[AM05] tetragonal Fe5Rh4Co (space group No. 83): net moment = 2.1 μB/atom
[r2SCAN] PrN (space group Fm-3m): net moment = 1.0 μB/atom
[PBEsol] tetragonal MnFe2CoNi8 (space group No. 123), -4.5% [001] uniaxial strain: net moment = 1.3 μB/atom
[PBE] MnCo2Ni (space group Pmm2): net moment = 1.4 μB/atom
[WC] Cr3Fe3Sn2 (space group P-6m2): net moment = 0.9 μB/atom
[PBE] SbFeS3 (space group R3c): net moment = 0.0 μB/atom
[r2SCAN] K2CaCo2F8 (space group R-3m): net moment = 0.5 μB/atom
[PBE] orthorhombic CoNiAl2 (space group No. 63), (001) in-plane biaxial strain of +1%: net moment = 0.1 μB/atom
[LDA (VWN)] ZrVS4 (space group P-3m1): net moment = 0.2 μB/atom
[PBEsol] orthorhombic FePd3 (space group No. 47): net moment = 1.0 μB/atom; vs experiment: FePd3 (Cu3Au type, Pm-3m): saturation moment per atom = 1.09 μB (0 K, ordered state)
[r2SCAN] tetragonal MnCoPt6 (space group No. 123): net moment = 1.0 μB/atom
[WC] bcc Fe (space group Im-3m): net moment = 2.1 μB/atom; vs experiment: saturation moment per atom = 2.2 μB (bcc)